Computed values

DFT (PBE) run on SnPbF4 (P4/mmm) (remark: doubtful: it includes the strain energy of another functional's geometry) finished: alloy formation enthalpy from the Fm-3m parent compounds PbF2 and SnF2 = 0.537 meV atom⁻¹